Simulation summary

Task: estimate the PBEsol+DMFT result for TaPd<sub>8</sub>(100) surface in I4/mmm (film 4.1 angstroms in thickness).
Answer: largest lasting moment of a d shell in the paramagnet 0.038 μB, largest instantaneous moment of a d shell 0.731 μB and mass enhancement of the quasiparticles 1.034

Q: What does Tersoff (force field) give for ZnO(11-20) surface in R3m (film 9.7 angstroms in thickness)?
A: The surface energy is 0.64 J/m2.